polar orthorhombic (Pca21) ZrO2 with Mg on 3.12% of the cation sites and compensating vacancies on 1.56% of the O sites, (111) film at -2% biaxial strain, one quasi-random Zr31MgO63 cell, uniform polarization reversal through the tetragonal structure
functional: DFT-LDA
remark: the same calculation in r2SCAN+rVV10 missed its lab check; probably an upper bound; real films switch at far lower fields
intrinsic coercive field for forward switching, from the steepest slope of the energy path: 8.2 MV/cm
theoretical intrinsic coercivity from the steepest slope of the polarization-reversal path, backward: 8.8 MV/cm

Pt(CH2CHCH2)(CH2CHCH)* → Pt(CH2CHCH2)* + CH2CHCH* over the Si-terminated (011) facet of PtSi (b < a < c)
functional: rev-vdW-DF2
remark: this method puts whole depositions too far uphill
surface reaction energy ΔE, each adsorbate in its own cell: -0.19 eV

sinoite (Si2N2O), vacancy on the O sublattice, total magnetization (μB): 0 for q = +2, 1 for q = +1
functional: r²SCAN
remark: one charge is never the lowest (negative U)
generalized coordinate change ΔQ, charge states +2/+1: 4.23 amu^½ Å
maximum atomic displacement between charge states +2 and +1: 0.51 angstrom

H_O in a-InZnO (In:Zn = 5:1), q = +1, H–Zn = 1.71 Å, H–In = 1.79 Å, nearest O at 2.80 Å from H
functional: r²SCAN
remark: a learned potential made the glass; this method's wavenumbers just missed their lab check
highest-frequency H vibrational mode (harmonic): 1714 cm-1
net charge on H by Bader partitioning: -0.40 e

cubic Y2O3 (Ia-3), N on O's site, charge -1, C1 symmetry
functional: r²SCAN
average distance between the defect N atom and 4 neighboring Y atoms: 2.238 angstrom
net spin magnetic moment: 0 Bohr magnetons

gas-phase dissociation WCpH2 → WCpH + H
functional: CCSD(T)//ωB97X-D3(BJ)
remark: not checked against measurements; a ground state's spin is unsure
ΔE_diss(0 K): 2.96 eV

an isolated pair of neutral Na and I atoms, lowest electronic state found, spin-unrestricted
functional: scalar-relativistic r2SCAN
number of spin-up minus spin-down electrons with the atoms 0.2 Å apart: 0.00
number of spin-up minus spin-down electrons with the atoms 0.25 Å apart: 2
number of spin-up minus spin-down electrons with the atoms 0.3 Å apart: 2
number of spin-up minus spin-down electrons with the atoms 0.35 Å apart: 2
number of spin-up minus spin-down electrons with the atoms 0.4 Å apart: 2
number of spin-up minus spin-down electrons with the atoms 0.45 Å apart: 2

β-Si3N4 (P63/m), Ge on N's site, on the N site with 3 Si neighbours at a mean 1.74 Å, net spin 1 μB at charge -2 and 0 μB at charge -3
functional: r²SCAN
remark: it has rearranged away from the named sites; one charge is never the lowest (negative U)
generalized coordinate change ΔQ, charge states -2/-3: 2.03 amu^½ Å
maximum atomic displacement between charge states -2 and -3: 0.18 angstrom

melt-quenched amorphous InGaZnO4 (quench rate 270 K/ps), O atom (bonded to 3 In at 2.05 to 2.10 Å), no defects, quench #1
functional: r²SCAN
remark: such values missed their lab check; a learned potential made the glass
¹⁷O quadrupolar coupling constant C_Q: 4.12 MHz
quadrupolar asymmetry: 0.77

LaInO3 with the perovskite structure, fully relaxed, space group Pnma
functional: GGA-PBEsol
remark: not checked against measurements
wavenumber of the lowest-lying optic mode at the Brillouin-zone centre (20-atom cell, no LO–TO splitting): 67 cm-1
maximum zone-center optical frequency ω_max for the 20-atom cell excluding LO-TO splitting: 590 cm-1

acac loss from adsorbed MoO(acac), giving MoO* + acac*, on Mo(321), acac: acetylacetonate
functional: r2SCAN+rVV10//rev-vdW-DF2
remark: this method puts whole depositions too far uphill
surface reaction energy ΔE, each adsorbate in its own cell: 0.23 eV

6-atom aluminum cluster on the (111) surface of platinum, before reaction with the surface
functional: r2SCAN+rVV10
remark: this method missed its lab check; rests on an intact structure that is metastable against reacting with the surface
energy of the heaped or upright form less the flat-lying form: 1.84 eV

amorphous GaZnO_x (Ga/Zn = 1/1), Ga atom (bonded to 4 O; 2.59 Å from the defect) at interstitial H (charge -1; as H on metal; nearest metals Zn at 1.6 Å, Ga at 2.6 Å, Zn at 2.6 Å, Zn at 3.0 Å and Ga at 3.1 Å)
functional: r²SCAN
remark: not checked against measurements; a learned potential made the glass; usually not the lowest form at this charge; without the cell's charged background, about 0.2 eV higher per unit of positive charge; with the core hole its sign may differ
initial-state Ga 1s core-level binding energy shift relative to the Ga average in the defect-free film: 0.14 eV
initial-state contribution to the Ga 1s binding energy shift, referenced to the same atom with no defect present: 0.01 eV

monoclinic Ga2O3, vacancy on the Ga sublattice, Ga site with 4 O ligands, mean bond length 1.84 Å, net spin moment 2 μB when the charge is -1 and 1 μB when it is -2, metastable geometry at charge -2
functional: HISS
remark: one charge is never the lowest (negative U); the host also self-traps holes; such values missed their lab check
PL FWHM (0 K, hole capture, initial charge -2): 0.59 eV

amorphous InGaO_x (In/Ga = 1/5), O atom (bonded to 1 In and 2 Ga; 2.95 Å from the defect) (the higher in coupling of 2 such) at an O vacancy holding two H (charge 0; as two H on metals; the missing O was bonded to 3 Ga; nearest metals Ga at 2.0 Å, Ga at 2.0 Å, Ga at 2.5 Å, Ga at 3.2 Å and Ga at 3.6 Å)
functional: LAK on r2SCAN geometries
remark: such values missed their lab check; a learned potential made the glass
¹⁷O quadrupolar coupling constant C_Q: 4.43 MHz

an isolated pair of neutral Y and Mo atoms, lowest electronic state found, relative to the separate atoms
functional: scalar-relativistic Hartree-Fock
remark: not checked against measurements
interaction energy at a separation of 0.7 Å: 813.0 eV
interaction energy at a separation of 0.8 Å: 507.3 eV
interaction energy at a separation of 0.9 Å: 317.6 eV
interaction energy at a separation of 1 Å: 199.8 eV
interaction energy at a separation of 1.1 Å: 126.9 eV
interaction energy at a separation of 1.2 Å: 81.50 eV

Al(acac)Cl2 adsorbed on Al/Ni-terminated NiAl(110), acac: acetylacetonate
functional: RPBE//rev-vdW-DF2
remark: the same calculation in rev-vdW-DF2 missed its lab check
Ead (negative = bound): 0.42 eV
energy of formation from Al(s), CH4(g), H2O(g), HCl(g) and H2(g): 2.66 eV

Rh5B4 (P6_3/mmc), geometry optimized at the r²SCAN level
functional: LAK + Boltzmann transport with a constant mean free path
remark: not checked against measurements
transverse orbital magnetoresistance Δρ/ρ at Bλ = 100 T nm (averaged over three axes): 2.4 %
transverse orbital magnetoresistance Δρ/ρ at Bλ = 1000 T nm (averaged over three axes): 56 %
orbital magnetoresistance with field parallel to current (average of three axes, B times mean free path = 100 T nm): 1.2 %
orbital magnetoresistance with field parallel to current (average of three axes, B times mean free path = 1000 T nm): 18 %

Si0.5Ge0.5(100)-(2×1) with one H per dimer atom, etch step (*Ge)Ge(OH)3 + H2O(g) → *GeH + Ge(OH)4(g) (H2O breaking the last Ge-Ge back bond; once the site has reacted with 2 H2O), surface unit cell of 1.22 nm²
functional: HSE06-D3(BJ)//r2SCAN+rVV10
remark: not checked against measurements; one random arrangement of the alloy
reactant adsorption energy before reaction (negative means binding): -0.44 eV
net reaction energy including product desorption, relative to the separated reactants: 0.39 eV
ΔE from separated reactants to adsorbed products, prior to desorption: -0.17 eV
energy of the desorbed gaseous product relative to its adsorbed state: 0.56 eV

the aqueous cleavage of the Si-C bond of Si(OH)3-CH2NH2 (a cluster model of a low-k film, as made or after a plasma) by OH⁻, 3 further explicit waters, etchant at 1 mol/L, associative path
functional: r2SCAN-D4/SMD//B3LYP-D4
remark: this method missed its lab check
Gibbs free energy of association of the separated reactants into the reactant complex at 25 °C: -20.4 kJ/mol
free energy of the Si–O bond-forming transition state TS1 relative to the isolated reactants at 25 °C: 58.4 kJ/mol
Gibbs free energy change for forming the intermediate adduct from the separated reactants at 25 °C: 33.2 kJ/mol
ΔG(isolated reactants → transition state 2) for Si–C cleavage accompanied by H transfer at 25 °C: 83.9 kJ/mol
Gibbs free energy change from the separated reactants to the product complex at 25 °C: -133.6 kJ/mol

surface-hydroxylated (0001) α-Al2O3 (areal density of bridging OH = 15.3 nm⁻²), surface O atom (bonded to H and 2 Al, and to Sn of the adsorbate; donating 2 H bonds to O; level with the adsorbate-free surface's top heavy atom) beside intact adsorbed SnF4, at a coverage of 0.73/nm²
functional: HSE06 ΔSCF on r2SCAN+rVV10 geometries
remark: its lab check passed, but had no case like this; at best metastable, as a reacted form is lower; a bond of the surface opens
binding energy Eb of the oxygen 1s level with respect to the vacuum level of the surface without adsorbates (calibrated to one measured line): 536.12 eV
O 1s relative binding energy (substrate line set to zero): 1.96 eV

zinc blende AlN co-doped with 4.17% Ca and 4.17% Si on the cation sites, unstressed, disorder represented by a single Al44Ca2Si2N48 quasirandom cell
functional: r2SCAN+rVV10
remark: not checked against measurements
lattice constant a: 4.391 angstrom

dissociative electron ionisation of an isolated LaCl3(AsH3) molecule giving neutral LaCl2(AsH3), Cl⁺ and 2 outgoing electrons
functional: PBE0-D3(BJ)//ωB97X-D3(BJ)
remark: not checked against measurements
thermochemical threshold at 0 K: 18.38 eV

amorphous porous organosilicate (SiCOH) with a 2:3 molar ratio of methyl groups to silicon (Si27C18O45H54 structural model), reaction Si-O + H2O → Si-OH + H-O of one molecule with one Si-O bond, one bond chosen as representative, 1.62 Å long, coordination 3 O + 1 C at the attacked Si and 2 Si at the leaving O, angle at that O 141°
functional: r2SCAN on r2SCAN+rVV10 geometries
remark: not checked against measurements; the glass is a bond-switching model
pre-reaction complex (PRC) formation energy from the free gas molecule and the empty glass host: -0.26 eV

A-La2O3, pair made of an interstitial H atom and a substitutional N impurity at the O site, global-minimum configuration found for each charge state
functional: HSE
remark: the pair may not be bound; not checked against measurements
Fermi level above EV at which the stable charge state changes between 0 and -2, for a hydrostatic volume change of -1.5%: 4.115 eV
Fermi level above EV at which the stable charge state changes between 0 and -2, for a hydrostatic volume change of +1.5%: 4.091 eV
CTL (0/-2) referenced to the valence band edge, -2% in-plane biaxial strain on (001): 4.111 eV
CTL (0/-2) referenced to the valence band edge, +2% in-plane biaxial strain on (001): 3.989 eV
CTL (0/-2) referenced to the valence band edge at -1% strain, uniaxial loading along [100]: 4.075 eV
CTL (0/-2) referenced to the valence band edge at +1% strain, uniaxial loading along [100]: 4.086 eV

the aqueous cleavage of the Si-N bond of Si(NH2)2(OH)-NHSiH3 (a cluster model of silicon nitride) by H2F3⁻, 3 further explicit waters, etchant at 1 mol/L, associative path
functional: ωB97M-V/C-PCM//B3LYP-D4
remark: this method missed its lab check; probably overstates the barrier, as another protonated group would leave first; ωB97M-V's Si-N barriers are far below those from measured etch rates
Gibbs energy of activation at 25 °C taken as the largest increase from the reactants or any preceding minimum: 52.8 kJ/mol
log10(k_Eyring/s⁻¹) per bond at 25 °C with 1 mol/L etchant: 3.5

gas-phase ligand-exchange reaction BBr3 + SiH2Cl2 → BBr2Cl + SiH2BrCl
functional: transition-state theory with Eckart tunneling on ωB97M-V//ωB97X-D3(BJ)
remark: not checked against measurements
log10 of the per-collision reaction probability at 100 °C in the high-pressure limit: -20.5
log10 of the per-collision reaction probability at 200 °C in the high-pressure limit: -17.3
log10 of the per-collision reaction probability at 300 °C in the high-pressure limit: -15.2
log10 of the per-collision reaction probability at 400 °C in the high-pressure limit: -13.7

gaseous CBrI⁺, doublet, cation of: bromoiodomethylene
functional: ωB97X-D3(BJ)
harmonic wavenumber of normal mode 1 of 3 in order of increasing frequency: 180 cm-1
harmonic wavenumber of normal mode 2 of 3 in order of increasing frequency: 499 cm-1
harmonic wavenumber of normal mode 3 of 3 in order of increasing frequency: 1046 cm-1

clean (110) surface of tungsten, bis(acetylacetonato)dioxomolybdenum adsorbed, at a gas pressure of 10 Pa, in a 1.48 nm² simulation cell
functional: transition-state theory on r2SCAN+rVV10
remark: the adsorbed molecule has a nearly broken bond
log10 of the fractional coverage of physisorbed or chemisorbed intact molecules in equilibrium with the gas at 250 °C, not counting reactions: 0.0

a parallel bilayer of WSe2 in AbA BcB stacking, sites lettered from the bottom, anions in capitals, doped by two symmetric gates, carriers at 300 K, atoms held fixed
functional: DFT-LDA
remark: not checked against measurements
layer-resolved hole fraction (layer 1 from the bottom, nh = 3×10¹³ cm⁻²): 0.46
layer-resolved hole fraction (layer 2 from the bottom, nh = 3×10¹³ cm⁻²): 0.54
layer-resolved hole fraction (layer 1 from the bottom, nh = 1×10¹³ cm⁻²): 0.46
layer-resolved hole fraction (layer 2 from the bottom, nh = 1×10¹³ cm⁻²): 0.54
layer-resolved hole fraction (layer 1 from the bottom, nh = 0.3×10¹³ cm⁻²): 0.46
layer-resolved hole fraction (layer 2 from the bottom, nh = 0.3×10¹³ cm⁻²): 0.54

La-for-Al substitution in the amorphous Al2O3 layer of an Mo(110)-electrode stack, distance to the outermost electrode plane 8.5 Å, interface 1, in am-Al2O3, coordination 4 O, sheet density 8.9×10¹³ cm⁻²
functional: r²SCAN
remark: one site in one model; includes a wider rearrangement of the stack; not checked against measurements
formation energy at the electrode's Fermi level (against double hcp La and fcc Al): -1.53 eV

the gas-phase reaction SiF3(dmp) → SiF3 + dmp, dmp: 3-dimethylaminopropyl
functional: a collision-limit estimate on CCSD(T)//PBE0-D3(BJ)
remark: not checked against measurements
upper-bound log10 k(p→∞) at 200 °C, with k in s⁻¹: -26.4
upper-bound log10 k(p→∞) at 300 °C, with k in s⁻¹: -18.1
upper-bound log10 k(p→∞) at 400 °C, with k in s⁻¹: -12.2